Calculated properties

RPBE-D3//r²SCAN+rVV10 gives SiH4 on an initially clean (10-10) surface of GaN (coverage 1.01 per nm², reacted: split into SiH3 (on N) and H (on Ga), 1 Si-H bond opened) (remark: not checked against measurements; other products may be lower) a ΔE_ads, reactive, from the gas phase (exothermic < 0) of -2.17 eV. rev-vdW-DF2//r²SCAN+rVV10 gives HCl/hydroxylated bixbyite Y2O3(111), bridging OH density 3.1 nm⁻² (coverage 0.52 per nm², reacted: split into Cl (on Y) and H (on O), 1 Cl-H bond opened) (remark: not checked against measurements; other products may be lower) a ΔE_ads, reactive, from the gas phase (exothermic < 0) of -2.59 eV.